Calculated properties

We ran r2SCAN on LaNi₄Au (space group F4̄3m, no. 216) and found that its magnitude of ms(Ni) with SOC is 0.48 μ_B and its total spin mag. moment incl. SO coupling is 1.61 μB per formula unit.
We ran r²SCAN+rVV10 on RbLiNpBr₆ (space group P3̄1c, no. 163) and found that its magnitude of ms(Np) with SOC is 2.82 μ_B.
We ran r2SCAN on CmAlH₆ (space group R3̄m, no. 166) and found that its abs(ms) on Cm (SOC) is 6.18 μ_B.
When YbIr3B2 (space group P6/mmm) is calculated with r2SCAN, the magnitude of ms(Yb) with SOC is 0.24 μ_B.
We ran r2SCAN on Fe3RhPt4 (space group Pmma) and found that its magnitude of ms(Fe) with SOC is 3.32 μ_B, its magnitude of ms(Rh) with SOC is 0.64 μ_B, its magnitude of ms(Pt) with SOC is 0.36 μ_B and its total spin mag. moment incl. SO coupling is 11.55 μB per formula unit.
When LiTlRuBr₆ (space group P312, no. 149) is calculated with r²SCAN+rVV10, the magnitude of ms(Ru) with SOC is 1.27 μ_B.
When UNH (space group R3̄m, no. 166) is calculated with r2SCAN, the magnitude of ms(U) with SOC is 1.42 μ_B and the total spin mag. moment incl. SO coupling is 1.87 μB per formula unit.
We ran r2SCAN on CaMnIrP₂ (space group I4̄m2, no. 119) and found that its magnitude of ms(Mn) with SOC is 3.22 μ_B.
We ran r²SCAN+rVV10 on FeAuTe₄ (space group C2/m, no. 12) and found that its magnitude of ms(Fe) with SOC is 2.83 μ_B and its total spin mag. moment incl. SO coupling is 2.62 μB per formula unit.
When Rb₂BaPu₂O₇ (space group I4/mmm, no. 139) is calculated with r²SCAN+U, the magnitude of ms(Pu) with SOC is 2.46 μ_B.
We ran r²SCAN+U on Sr2VWO6 (space group Fm-3m) and found that its magnitude of ms(V) with SOC is 1.86 μ_B.
We ran r2SCAN on HfZrCuZn (space group F4̄3m, no. 216) and found that its magnitude of ms(Zr) with SOC is 0.31 μ_B.
When Tl3AgPu2Se6 (space group C2/m) is calculated with r²SCAN+rVV10, the magnitude of ms(Pu) with SOC is 4.09 μ_B.
When KMgPuCl6 (space group P-31c) is calculated with r²SCAN+rVV10, the magnitude of ms(Pu) with SOC is 4.55 μ_B and the total spin mag. moment incl. SO coupling is 4.86 μB per formula unit.
We ran r²SCAN+rVV10 on K₅USe₅ (space group C2/m, no. 12) and found that its magnitude of ms(U) with SOC is 1.25 μ_B.
We ran r2SCAN on V₆PtGa₅ (space group Immm, no. 71) and found that its magnitude of ms(V) with SOC is 1.61 μ_B.
We ran r2SCAN on Hf₂Fe (space group I4/mcm, no. 140) and found that its magnitude of ms(Fe) with SOC is 1.07 μ_B.
We ran r2SCAN on Ra₂AmSbO₆ (space group R3̄m, no. 166) and found that its magnitude of ms(Am) with SOC is 5.18 μ_B and its total spin mag. moment incl. SO coupling is 5.82 μB per formula unit.
When EuRhIr (space group Imma) is calculated with r2SCAN, the magnitude of ms(Eu) with SOC is 6.65 μ_B, the magnitude of ms(Rh) with SOC is 0.27 μ_B, the magnitude of ms(Ir) with SOC is 0.37 μ_B and the total spin mag. moment incl. SO coupling is 6.27 μB per formula unit.
We ran r²SCAN+rVV10 on K₂UZr₂Se₆ (space group C2/m, no. 12) and found that its magnitude of ms(U) with SOC is 2.26 μ_B and its magnitude of ms(Zr) with SOC is 0.28 μ_B.
When Sc₅CoPt₄ (space group P4/mmm, no. 123) is calculated with r2SCAN, the magnitude of ms(Co) with SOC is 1.50 μ_B.
We ran r²SCAN+rVV10 on TlGaPaCl6 (space group P-31c) and found that its magnitude of ms(Pa) with SOC is 0.85 μ_B and its total spin mag. moment incl. SO coupling is 0.93 μB per formula unit.
We ran r²SCAN+U on CuMgPt₂O₆ (space group Cmmm, no. 65) and found that its magnitude of ms(Cu) with SOC is 0.60 μ_B.
When LiAgPuCl6 (space group P-31c) is calculated with r²SCAN+U, the magnitude of ms(Pu) with SOC is 3.71 μ_B and the total spin mag. moment incl. SO coupling is 3.86 μB per formula unit.